CAM-B3LYP run on C6H5NO3 (P21/m) finished: computed band gap = 6.9 eV